crystal & symmetry & system & functional & remark & density of states within about 0.4 eV of the Fermi level [states/eV per atom] \\
\hline
Ba2Pt3CuGe4 (barium platinum copper germanide) & C222 & point defect Ni_Pt (4-fold site), 1 in 9 & AM05 & - & 0.526 \\
Pd9PtAl4 & P1 & middle pair & DFT-PBEsol & - & 0.377 \\
InAu intermetallic & Pm-3m & - & hybrid DFT (HSE06) & - & 0.380 \\
Ca3Zn8In3 & C2/m & Ga substituting for In (8-fold site), 1 in 6 & DFT-PBEsol & - & 0.380 \\
La5Ta2O12 & C2/m & - & BEEF-vdW & - & 0.100 \\
W9NiSi6 (tungsten nickel silicide) & C2 & - & DFT (r2SCAN) & - & 0.451 \\
ScSb (scandium antimonide) & P6_3/mmc & point defect Vac_Sb^{×} (site 1 of 2), 32-atom cell & HSE12s & - & 0.248 \\
NaMoO2 (sodium molybdenum oxide) & P-1 & - & DFT (r2SCAN) & doubtful: the cell isn't fully relaxed & 0.009 \\
Ta2MoSi2C5 & P3m1 & Nb substituting for Ta (site 1 of 2), 25% Nb & HSE12 & - & 0.289 \\
TaNbRu3Co3 intermetallic & P-4m2 & point defect Ir_Ru (next to 4 Co, 4 Nb and 4 Ru), 16.7% Ir & DFT (LDA) & - & 1.076 \\
Ba2Ag4SnGe3 (barium silver tin germanide) & P-4m2 & point defect Ge_i^{×}, 30-atom cell & DFT-PBEsol & - & 0.393 \\
Sr3MgAg8 intermetallic & Cm & point defect Vac_Ag^{×} (site 2 of 4), 36-atom cell & r2SCAN+D3(BJ) & - & 0.467 \\
MgRhCuSn intermetallic & F-43m & point defect In_Sn, 12.5% In & BEEF-vdW & - & 0.415 \\
V2MoMn intermetallic & Fm-3m & point defect Ti_V, 12.5% Ti & DFT-PBEsol & - & 0.735 \\
Pd3In intermetallic & Pm-3m & point defect Sb_Pd, 1 in 24 & DFT-PBEsol & - & 0.478 \\
Ti2MoGa2 intermetallic & P4/mbm & point defect Ge_Ga, 1 in 12 & DFT (r2SCAN) & - & 0.593 \\